First-principles data

reaction Rh(EtCp)(chd)* → Rh(cyclo[C(CHCH3)CHCHCHCH])(chd)* + H* on Rh(111), chd: 1,3-cyclohexadiene by harmonic transition-state theory on optB88-vdW//rev-vdW-DF2 (remark: the same calculation in rev-vdW-DF2 missed its lab check on barriers; an adsorbate's ring lies on the surface, and has nearly left its metal) -> log10 of the reverse rate constant in s⁻¹ at 300 °C, per site at unit coverages -7.6